First-principles data

Crystal  Space group  Case  Method  Result
Ga$_7$Pt$_3$  Im$\bar{3}$m, cubic  -  DFT (r2SCAN)  α²F-weighted log-average phonon energy from r2SCAN 12.2 meV; electron–phonon coupling constant times mean square phonon energy in r2SCAN 76 meV²; pair-breaking current density in the absence of defects 0.00 MA/cm²
CuBaO$_2$  Cmcm, orthorhombic  -  r²SCAN+U  ρ$_{calc}$ 5.86 g/cc; decomposition energy (negative if stable) -25 meV/atom
TiZnLa$_3$S$_7$  P6$_3$, hexagonal  -  hybrid DFT (HSE06)  calculated minimum direct band gap 1.78 eV; calculated band gap with SOC 1.78 eV
SnGa$_5$KP$_6$  P3m1, trigonal  temperature: 300  hybrid DFT (HSE06)  phonon thermal conductivity in the direction of highest conductivity at 300 K from HSE06 Boltzmann transport calculations 19.01 W/(m·K); average isotopically pure lattice thermal conductivity at 300 K (BTE, HSE06) 14.42 W/(m·K); fraction of the scattering of heat-carrying phonons arising from four-phonon (4ph) processes in an HSE06 Boltzmann transport calculation at 300 K 13.7 %; HSE06 BTE mean free path Λ$_{50}$ at 50% thermal conductivity accumulation at 300 K 65.2 nm; aa component of the lattice thermal conductivity tensor at 300 K (phonon Boltzmann equation, DFT-HSE06) 19.01 W/(m·K); lattice thermal conductivity along the b axis at 300 K from the Boltzmann transport equation with HSE06 19.01 W/(m·K)
Tl3AsS4  I-43m  -  r²SCAN+rVV10  formation energy from the elements -0.33 eV/atom
RuONCl$_3$  Cmcm, orthorhombic  -  optB86b-vdW  net magnetization 0.00 μ_B/atom
Al$_4$Mg$_2$Ca$_3$Si$_4$P$_2$  C2/m, monoclinic  -  DFT (r2SCAN)  formation energy from the elements -0.60 eV/atom
CrNdB$_4$  Pbam, orthorhombic  -  DFT (PBEsol)  formation energy from the elements -0.57 eV/atom
Au$_3$Cu$_2$Cs  P6/mmm, hexagonal  -  DFT (r2SCAN)  net magnetization 0.00 μ_B/atom
ReTa$_5$Cs$_6$OCl$_2$F$_{32}$  P1, triclinic  (01$\bar{1}$) face  r²SCAN+rVV10  E$_{surf}$ 0.21 J m⁻²
Ga2GeO5  P2/m  -  Boltzmann equation in the hybrid HSE06  relative weight of the Wigner coherence term in κ$_{lat}$ at 300 K (BTE with the HSE06 hybrid functional) 4.66 %; HSE06 anisotropy ratio (max/min) of the lattice thermal conductivity at 300 K 3.1; phonon thermal conductivity κ$_{ph}$ at 300 K in the direction of poorest heat conduction, calculated with HSE06 7.16 W/(m·K); HSE06 average phonon linewidth-to-frequency ratio at 300 K 1.3 %; average lattice thermal conductivity at 300 K from the Boltzmann transport equation (HSE06) 12.85 W/(m·K)
Cu$_3$Ge$_5$P$_6$  I$\bar{4}$3m, cubic  -  DFT (r2SCAN)  cell volume per atom 17.8 Å^3/atom